Relaxed structures from a DFT study of the aqueous equilibrium [Cr(C6H4O2)(H2O)4]⁺ ⇌ [Cr(C6H4O2)(OH)(H2O)3] + H⁺; ligand, in any protonation state: catecholate

They can include metastable forms and fragments. Learned potentials proposed many of the starting structures.

A dissolved species (6 C, 1 Cr, 11 H and 6 O atoms, quartet), relaxed in B3LYP-D4 in a continuum of water:
24
pbc="F F F"
Cr 1.336 0.563 -0.456
O 0.667 -0.263 1.151
C -0.578 -0.75 0.976
C -1.293 -1.446 1.955
C -2.59 -1.911 1.674
C -3.165 -1.683 0.421
C -2.452 -0.986 -0.57
C -1.163 -0.518 -0.299
O -0.403 0.163 -1.181
H -0.833 -1.619 2.932
H -3.146 -2.454 2.443
H -4.173 -2.046 0.205
H -2.892 -0.802 -1.555
O 3.14 1.079 0.494
O 0.68 2.465 0.252
O 2.219 -0.959 -1.159
O 1.937 1.639 -2.157
H 1.653 -1.744 -1.182
H 3.438 1.997 0.383
H 0.271 2.409 1.133
H 1.359 2.364 -2.448
H 2.079 1.081 -2.94
H 3.893 0.521 0.237
H 0.017 2.899 -0.31

A dissolved species (6 C, 1 Cr, 13 H and 7 O atoms, quartet), relaxed in B3LYP-D4 in a continuum of water:
27
pbc="F F F"
Cr 0.712 -0.853 -1.19
O -0.479 2.395 -0.544
C -0.884 1.822 0.621
C -1.913 2.433 1.349
C -2.353 1.897 2.564
C -1.766 0.729 3.06
C -0.737 0.112 2.341
C -0.266 0.644 1.127
O 0.763 0.072 0.482
H -2.365 3.342 0.942
H -3.157 2.392 3.115
H -2.104 0.297 4.005
H -0.259 -0.797 2.717
O 0.899 -1.993 -2.961
O -1.162 -1.136 -1.237
O 0.629 0.76 -2.244
O 2.83 -0.81 -1.138
O 0.935 -2.734 -0.22
H 0.003 1.749 -1.158
H 1.539 -2.724 -2.945
H 1.11 -1.469 -3.751
H -1.652 -0.601 -0.594
H 1.519 1.096 -2.433
H 3.279 -0.737 -1.997
H 3.198 -0.1 -0.586
H 0.1 -3.044 0.169
H 1.581 -2.742 0.505

A dissolved species (6 C, 1 Cr, 11 H and 6 O atoms, quartet), relaxed in B3LYP-D4 in a continuum of water:
24
pbc="F F F"
Cr 0.636 0.439 1.26
O -0.953 -0.518 0.736
C -1.136 -0.482 -0.599
C -2.234 -1.044 -1.257
C -2.326 -0.961 -2.658
C -1.327 -0.317 -3.393
C -0.223 0.257 -2.74
C -0.122 0.179 -1.347
O 0.897 0.695 -0.631
H -3.009 -1.545 -0.671
H -3.187 -1.402 -3.168
H -1.4 -0.258 -4.483
H 0.563 0.766 -3.304
O 0.336 -0.045 3.283
O 1.769 -1.367 1.231
O -0.2 2.105 1.597
O 2.492 1.325 1.694
H 3.068 0.864 2.327
H -0.801 2.373 0.887
H 0.022 0.699 3.823
H 1.216 -2.162 1.14
H 2.407 -1.415 0.5
H 1.09 -0.426 3.764
H 2.425 2.24 2.011

A dissolved species (6 C, 1 Cr, 11 H and 6 O atoms, quartet), relaxed in B3LYP-D4 in a continuum of water:
24
pbc="F F F"
Cr 0.835 0.196 1.336
O 1.031 -0.889 -0.238
C 0.046 -0.67 -1.133
C -0.047 -1.324 -2.365
C -1.112 -1.032 -3.235
C -2.077 -0.088 -2.873
C -1.992 0.575 -1.636
C -0.938 0.292 -0.762
O -0.771 0.875 0.44
H 0.716 -2.06 -2.636
H -1.179 -1.546 -4.197
H -2.905 0.139 -3.551
H -2.742 1.315 -1.343
O 0.49 1.466 2.969
O -0.324 -1.238 2.269
O 2.396 -0.435 2.25
O 1.926 1.721 0.46
H -0.444 1.601 3.202
H 0.932 1.2 3.793
H -1.033 -1.609 1.717
H 0.191 -1.998 2.592
H 2.935 -1.042 1.722
H 2.665 2.05 0.999
H 1.399 2.502 0.22

A dissolved species with 12 outer waters (6 C, 1 Cr, 35 H and 18 O atoms, quartet), relaxed in B3LYP-D4 in a continuum of water:
60
pbc="F F F"
Cr 0.285 -0.405 0.216
O -1.238 -1.375 -0.556
C -1.232 -1.312 -1.911
C -2.262 -1.812 -2.711
C -2.173 -1.701 -4.108
C -1.059 -1.095 -4.697
C -0.019 -0.592 -3.897
C -0.105 -0.697 -2.507
O 0.851 -0.246 -1.657
H -3.126 -2.283 -2.236
H -2.98 -2.091 -4.733
H -0.991 -1.01 -5.784
H 0.856 -0.118 -4.346
O -0.414 -0.795 2.106
O 1.372 -2.202 0.469
O -0.614 1.299 0.234
O 2.012 0.514 0.816
H 2.323 0.354 1.753
H -1.342 1.394 -0.412
H -0.751 0.018 2.563
H 0.76 -2.978 0.36
H 2.067 -2.281 -0.235
H 0.214 -1.261 2.709
H 1.91 1.501 0.767
O -0.68 -3.924 0.133
H -1.105 -3.057 -0.085
H -1.069 -4.195 0.978
O 2.751 0.359 3.372
H 2.302 -0.469 3.633
H 2.157 1.102 3.621
O 1.14 2.652 3.511
H 1.314 3.411 4.088
H 1.282 2.976 2.59
O -3.716 -0.514 0.233
H -3.72 -0.207 1.168
H -2.818 -0.891 0.075
O 1.236 3.099 0.796
H 1.588 3.578 0.007
H 0.435 2.59 0.484
O 2.286 4.155 -1.503
H 1.663 4.668 -2.04
H 2.349 3.272 -1.951
O 3.031 -1.885 -1.64
H 2.314 -1.234 -1.835
H 2.971 -2.549 -2.343
O -2.938 1.534 -1.449
H -3.331 0.839 -0.865
H -2.704 1.055 -2.259
O 2.491 1.68 -2.616
H 3.38 1.323 -2.47
H 1.877 0.993 -2.244
O -1.348 1.634 2.755
H -1.143 1.654 1.774
H -0.583 2.075 3.184
O 1.589 -2.187 3.276
H 1.449 -3.027 3.74
H 1.77 -2.417 2.34
O -3.82 0.449 2.864
H -3.791 -0.274 3.509
H -2.954 0.908 2.962
